The reaction C7H18NO3Si* + H* → C7H19NO3Si at a full inhibitor layer of (3-aminopropyl)triethoxysilane (bound by APTES + H* → SiC7H18NO2* + C2H6O; 1.7 per nm²) on a-HfO2 slab with 6.7 surface OH per nm² (1.19 nm² surface unit cell) was studied in transition-state theory on r²SCAN+rVV10 (remark: this method missed its lab check on layers' densities and losses; one patch of a glass that a learned potential made; the reference surface relaxed to a lower form), where its log10(k_des/s⁻¹) of the gaseous product at 250 °C equals -4.4.
The reaction [C4H10O2Si]H* + Ru(EtCp)2 → [C4H10O2Si]Ru(EtCp)* + EtCpH (Ru(EtCp)2 = bis(ethylcyclopentadienyl)ruthenium) at a full inhibitor layer of butyltrihydroxysilane (bound by Si(nBu)(OH)3 + H* → SiC4H11O2* + H2O; 2.8 per nm²) on a-SiO2 slab with 4.1 surface OH per nm² (1.45 nm² slab cell, gas phase at 10 Pa) was studied in transition-state theory on rev-vdW-DF2//r²SCAN+rVV10 (remark: not checked against measurements; one patch of a glass that a learned potential made; the slab has a lower form; with estimated vibrations), where its log10(k_des/s⁻¹) of the gaseous product at 250 °C equals 6.5 and its log10 of the reaction probability at 250 °C equals -19.2.
The reaction [C4H9S]* + ZnEt2 → Et* + [C4H9S]ZnEt (ZnEt2 = diethylzinc) at a full inhibitor layer of butanethiol (bound by BuSH → C4H9S* + ½ H2; 5.6 per nm²), less one molecule per cell, on bare TiN(100) slab (1.78 nm² slab cell, gas phase at 10 Pa) was studied in transition-state theory on r²SCAN+rVV10 (remark: not checked against measurements; the reference layer relaxed to a lower form; with estimated vibrations), where its log10(k_des/s⁻¹) of the gaseous product at 250 °C equals 8.9 and its log10 of the reaction probability at 250 °C equals -9.3.
Within transition-state theory on r²SCAN+rVV10, the reaction WF5* + H2 → WHF4* + HF on Cu2O(100) bearing 5.6 bridging OH per nm², as a model of copper's native oxide, with the product of WF6 reacting at O-H* to give O-WF5* and HF (1.43 nm² slab cell, gas phase at 10 Pa) (remark: not checked against measurements; the path was followed in a higher electronic state) is found to have a log10(k_des/s⁻¹) of the gaseous product at 250 °C of 10.4 and a log10 of the reaction probability at 250 °C of -17.7.
The reaction Ge-H* + SiH3Cl → Ge-Cl* + SiH4 on hydrogen-passivated Si0.5Ge0.5(100)-(2×1) surface with a single H on every dimer atom (1.22 nm² slab cell, gas phase at 10 Pa) was studied in transition-state theory on ωB97M-V//r²SCAN+rVV10 (remark: not checked against measurements; one random arrangement of the alloy), where its log10(k_des/s⁻¹) of the gaseous product at 250 °C equals 12.9.
The reaction C2H5S* + H2O → C2H6S + OH* at a full inhibitor layer of diethyl sulfide (bound by Et2S → C2H5S* + C2H5*; 2.7 per nm²) on pristine W(110) (1.48 nm² slab cell, gas phase at 10 Pa) was studied in transition-state theory on r²SCAN+rVV10 (remark: this method missed its lab check on layers' densities and losses; the reference surface relaxed to a lower form), where its log10(k_des/s⁻¹) of the gaseous product at 250 °C equals 2.7 and its log10 of the reaction probability at 250 °C equals -15.5.
Within transition-state theory on r²SCAN+rVV10, the reaction C3H7O* + H2 → iPrOH + H* at a full inhibitor layer of isopropanol (bound by iPrOH → C3H7O* + ½ H2; 3.4 per nm²) on bare Cu(111) (1.48 nm² cell, gas at 10 Pa) (remark: this method missed its lab check on layers' densities and losses) is found to have a log10(k_des/s⁻¹) of the gaseous product at 250 °C of 10.9 and a log10 of the reaction probability at 250 °C of -7.0.
The reaction O-H* + Hf(OtBu)4 → O-Hf(OtBu)3* + tBuOH (Hf(OtBu)4 = tetrakis(tert-butoxo)hafnium) on a-InGaZnO4 slab with 6.9 surface OH per nm² (2.33 nm² slab cell, gas phase at 10 Pa) was studied in transition-state theory on optB88-vdW//r²SCAN+rVV10 (remark: not checked against measurements; one patch of a glass that a learned potential made; the slab has a lower form), where its log10(k_des/s⁻¹) of the gaseous product at 250 °C equals 13.0.
Within transition-state theory on ωB97M-V//r²SCAN+rVV10, the reaction F* + HfCl4 → Cl* + HfFCl3 on a-Al2O3 with 7.2 F/nm² (1.11 nm² slab cell, gas phase at 10 Pa) (remark: not checked against measurements; one patch of a glass that a learned potential made; other bonds change too; the slab has a lower form) is found to have a log10(k_des/s⁻¹) of the gaseous product at 250 °C of 2.6.
The reaction Mo(NMe2)2(NMe2·H)* + H2 → MoH(NMe2)(NMe2·H)* + HNMe2 on amorphous Ta2O5 with 4.7 OH per nm², carrying the product of O-H* + Mo(NMe2)4 → O-Mo(NMe2)3* + HNMe2 (with further changes of bonds) (1.27 nm² slab cell, gas phase at 10 Pa) was studied in transition-state theory on r²SCAN+rVV10 (remark: not checked against measurements; one patch of a glass that a learned potential made; the precursor's own reaction is doubtful; the slab has a lower form), where its log10(k_des/s⁻¹) of the gaseous product at 250 °C equals 11.1 and its log10 of the reaction probability at 250 °C equals -11.2.
The reaction [C5H6O2]H* + Hf(OtBu)4 → [C5H6O2]Hf(OtBu)3* + tBuOH (Hf(OtBu)4 = tetrakis(tert-butoxo)hafnium) at a full inhibitor layer of acetylacetone (enol) (bound by Hacac → C5H7O2* + ½ H2; 2.5 per nm²) on pristine Ru(0001) (1.57 nm² slab cell, gas phase at 10 Pa) was studied in transition-state theory on r²SCAN+rVV10 (remark: not checked against measurements; with estimated vibrations), where its log10(k_des/s⁻¹) of the gaseous product at 250 °C equals 7.6 and its log10 of the reaction probability at 250 °C equals -7.5.
Within transition-state theory on r²SCAN+rVV10, the reaction C2H5O* + H2 → EtOH + H* at a full inhibitor layer of ethanol (bound by EtOH + OH* → C2H5O* + H2O; 4.5 per nm²) on hydroxylated m-ZrO2(-111) surface (4.5 bridging OH/nm²) (1.33 nm² slab cell, gas phase at 10 Pa) (remark: this method missed its lab check on layers' densities and losses) is found to have a log10(k_des/s⁻¹) of the gaseous product at 250 °C of 6.9 and a log10 of the reaction probability at 250 °C of -18.1.
The reaction Mo(cht)(CO)2* + H2 → Mo(cht)(CO)2(H2) (which leaves the surface) on β-Si3N4(0001) with 6.0 OH and 6.0 NH per nm², carrying the product of Mo(cht)(CO)3 → Mo(cht)(CO)2* + CO (1.50 nm² cell, gas at 10 Pa) was studied in transition-state theory on r²SCAN+rVV10 (remark: not checked against measurements; the precursor's own reaction is doubtful; the slab has a lower form), where its log10(k_des/s⁻¹) of the gaseous product at 250 °C equals 12.0 and its log10 of the reaction probability at 250 °C equals -7.7.
The reaction C5H4N* + H2O → pyridine + OH* at a full inhibitor layer of pyridine (bound by pyridine → C5H4N* + ½ H2; 4.2 per nm²) on bare Pt(111) (1.67 nm² cell, gas at 10 Pa) was studied in transition-state theory on r²SCAN+rVV10 (remark: this method missed its lab check on layers' densities and losses), where its log10(k_des/s⁻¹) of the gaseous product at 250 °C equals 11.5 and its log10 of the reaction probability at 250 °C equals -16.0.
The reaction [C4H9O3P]H* + Ru(EtCp)2 → [C4H9O3P]Ru(EtCp)* + EtCpH (Ru(EtCp)2 = bis(ethylcyclopentadienyl)ruthenium) at a full inhibitor layer of butylphosphonic acid (bound by BuPO3H2 + H* → PC4H10O3* + H2; 5.1 per nm²), less one molecule per cell, on Si(100)-(2×1), with one H on each dimer atom (1.18 nm² cell, gas at 10 Pa) was studied in transition-state theory on rev-vdW-DF2//r²SCAN+rVV10 (remark: not checked against measurements; with estimated vibrations), where its log10(k_des/s⁻¹) of the gaseous product at 250 °C equals 11.7.
Within transition-state theory on r²SCAN+rVV10, the reaction [C6H5N]H* + Al(iBu)3 → [C6H5N]Al(iBu)2* + isobutane (Al(iBu)3 = triisobutylaluminium) at a full inhibitor layer of aniline (bound by aniline → C6H6N* + ½ H2; 2.6 per nm²) on pristine Mo(110) (1.54 nm² slab cell, gas phase at 10 Pa) (remark: not checked against measurements; with estimated vibrations) is found to have a log10(k_des/s⁻¹) of the gaseous product at 250 °C of 11.0 and a log10 of the reaction probability at 250 °C of -6.5.
The reaction C4H9S* + H2 → BuSH + H* at a full inhibitor layer of butanethiol (bound by BuSH + OH* → C4H9S* + H2O; 4.1 per nm²) on a-MoO3 with 4.1 OH/nm² (Mo native oxide model) (1.46 nm² slab cell, gas phase at 10 Pa) was studied in transition-state theory on HSE06-D3(BJ)//r²SCAN+rVV10 (remark: r2SCAN+rVV10 missed its lab check on layers' densities and losses; one patch of a glass that a learned potential made), where its log10(k_des/s⁻¹) of the gaseous product at 250 °C equals 12.7.
Within transition-state theory on optB88-vdW//r²SCAN+rVV10, the reaction [C4H9O3P]H* + Ru(EtCp)2 → [C4H9O3P]Ru(EtCp)* + EtCpH (Ru(EtCp)2 = bis(ethylcyclopentadienyl)ruthenium) at a full inhibitor layer of butylphosphonic acid (bound by BuPO3H2 + OH* → PC4H10O3* + H2O; 3.4 per nm²) on a-TiO2 slab with 4.1 surface OH per nm² (1.46 nm² slab cell, gas phase at 10 Pa) (remark: not checked against measurements; one patch of a glass that a learned potential made; with estimated vibrations) is found to have a log10(k_des/s⁻¹) of the gaseous product at 250 °C of 4.9.